Simulation summary

Crystal  Symmetry  System  Method  Remark  Result
non-crystalline In–Ga–Zn oxide with [In]:[Ga]:[Zn] = 1:3:6  -  O atom (neighbours Ga at 1.86 Å (which has 4 O), Zn at 1.97 Å (5 O), Zn at 2.03 Å (4 O), Zn at 2.07 Å (4 O)), defect-free, quenched sample 6, 1 eV broadening, energy scale calibrated to ZnO's measured peak  r2SCAN with a full core hole  such values missed their lab check; a learned potential made the glass  O K-edge absorption onset at a cross section of 0.25 Mb 532.75 eV; centroid energy of the O K-edge absorption spectrum between 528 and 548 eV 538.60 eV; energy of the absorption maximum in the single-peaked O K-edge spectrum 536.7 eV
monoclinic ZrO₂  P2₁/c  Tc-for-Zr substitution (Tc_Zr), net spin 2 μB at charge +1 and 3 μB at charge 0  DFT-HSE06  the host also self-traps holes; such energies were too low in their lab check  vertical emission energy for radiative hole capture at charge state 0 0.65 eV; E_abs for hole photoemission to the valence band from q = +1 (vertical) 3.52 eV
Bi₃SbTe₆  R3̄m  K at an interstitial site (Kᵢ), an ordered alloy, in the growth that favours it most, with chemical potentials relative to the elements of -2.13 eV for K  r2SCAN+rVV10 with HSE06 band edges  a lower state may be missing; not converged with the cell's size; not checked against measurements  formation energy (charge +1, Fermi level at VBM) 1.00 eV; formation energy with the Fermi level at midgap 1.35 eV
HfZrO₄  Pc  pair made of a N-for-O substitution and an Y-for-Zr substitution (N_O–Y_Zr), polar orthorhombic phase, Hf and Zr in alternate (001) planes, charge +1, spin 1/2, on the O site with 2 Hf and 1 Zr at a mean 2.11 Å, about C1 symmetry, nucleus: Y with 7 O at 2.15 to 3.02 Å and 1 N at 2.62 Å, part of the defect, 2.62 Å from the atom with the most spin  PBEsol on HSE06 geometries  the isotropic part lacks core polarization  isotropic part of the ⁸⁹Y hyperfine tensor -15.4 MHz; anisotropic ⁸⁹Y hyperfine parameter b (A∥ = a + 2b) -2.85 MHz
adsorbate-free cubic-phase TaN(100) with structural distortion  -  Si atom (bonded to 3 H and N, and to N of the surface) of intact adsorbed trisilylamine, coverage 0.65 per nm²  r2SCAN on r2SCAN+rVV10 geometries  the thin slab distorts; the surface is metastable, as it has a lower form; at best metastable, as a reacted form is lower; a bond of the surface opens  Q_Bader of Si (ground state) 2.81 e; Q_Bader of Si (final state, incl. core-hole charge) 2.14 e; adsorbate Bader electron gain in the core-hole state (overstates charge transfer) 0.76
interstitially dissolved nitrogen just under the stepped (101̄5) face of ruthenium  -  the most weakly bound atom of an adsorbed layer of 4.9 N atoms/nm² (5 per cell), with the others left on the surface, most stable site up to 2.15 Å deep  rev-vdW-DF2  -  largest N-induced displacement of a host atom (all N atoms in the cell combined) 0.85 Å; substrate deformation energy per supercell caused by all its N atoms 2.49 eV
α-cristobalite SiO2(101) with 4.9 single silanols per nm²  -  Ni atom (in HNiS; bonded to S, and to 2 O of the surface) of the adsorbed product of the step O-Ni(C5H5)* + H2S → O-Ni(SH)* + CpH (earlier: NiCp2 binds at O-H and loses Cp as CpH), coverage 0.61 per nm²  r2SCAN on r2SCAN+rVV10 geometries  the product may have lower forms; less sure, as electrons probably drifted into a level that the hole pulls down  Q_Bader of Ni (final state, incl. core-hole charge) 0.91 e; μ_spin(Ni) with the core hole 0.42 Bohr magnetons; adsorbate Bader electron gain in the core-hole state (overstates charge transfer) 0.57
oxidation of the Si–Ge bond in the SiGe cluster model Si(OH)₃-Ge(GeH₃)₃ by HO₂⁻ in water  -  3 further explicit waters, etchant at 1 mol/L, multistep oxidation  ωB97M-V/SMD//B3LYP-D4  this method missed its lab check  electronic energy of the first saddle point (Si–O bond formation) measured from the separated reactants -55.2 kJ/mol; relative electronic energy of the adduct intermediate (separated reactants set to zero) -80.0 kJ/mol; TS2 electronic energy relative to separated reactants (Ge-O forms, Si-Ge breaks, O-O breaks, H transfer) -60.8 kJ/mol; product complex (PC) electronic energy relative to infinitely separated reactants -535.0 kJ/mol
zinc-blende SiGe  F4̄3m  pair made of a Ge vacancy and a Ge vacancy (V_Ge–V_Ge), an ordered alloy, net spin 1 μB at charge -1 and 0 μB at charge -2  DD-r2SCAN  the same atoms are lower as another defect; such values missed their lab check  vertical emission energy for radiative capture of an electron by the defect in charge state -1 0.22 eV; vertical optical transition energy for electron ionization at q = -2 0.57 eV; vertical emission energy for radiative hole capture at charge state -2 0.53 eV; E_abs for hole photoemission to the valence band from q = -1 (vertical) 0.88 eV
aqueous conversion of [Cd(C4H4O6)(OH)(H2O)2]⁻ (distorted octahedral, singlet, ligand bound by 2 alcohol OH and 1 carboxyl O, protonated at coordinated alcohol O ×2) to [Cd(C4H4O6)(OH)(H2O)]⁻ (tetrahedral, singlet, ligand bound by 1 alcohol OH and 1 carboxyl O, protonated at alcohol O and coordinated alcohol O)  -  balanced by liquid water; ligand, in any protonation state: L-tartrate  r2SCAN-D4/SMD//B3LYP-D4 with no outer waters  not checked against measurements  standard Gibbs free energy change at 25 °C 8.3 kJ/mol
adsorbate-free wurtzite-type ZnO(101̄0)  -  Cl atom (bonded to Hf, and to Zn of the surface; one of 4 alike) of intact adsorbed HfCl4, coverage 0.75 per nm²  r2SCAN+rVV10  -  interatomic distance between bonded Cl and Hf atoms 2.55 Å; distance from adsorbate Cl to the bonded surface Zn atom 2.37 Å; perpendicular height above the outermost heavy atom of the adsorbate-free substrate 2.0 Å
sapphire (Al₂O₃)  -  vanadium-for-Al substitution, neutral, 2 unpaired electrons, 1e20 defects/cm³  PBEsol (partly with r2SCAN force constants) + T-matrix and Boltzmann transport  the same calculation in r2SCAN missed its lab check; leaves out scattering by the defect's spin or reorientation; sensitive to a small gap between the defect's levels  defect contribution to the mean phonon scattering rate at 2 THz 0.21 ns⁻¹; defect contribution to the mean phonon scattering rate at 3 THz 1.2 ns⁻¹; defect contribution to the mean phonon scattering rate at 4 THz 4.8 ns⁻¹; defect contribution to the mean phonon scattering rate at 6 THz 59 ns⁻¹; defect contribution to the mean phonon scattering rate at 8 THz 76 ns⁻¹; defect contribution to the mean phonon scattering rate at 12 THz 67 ns⁻¹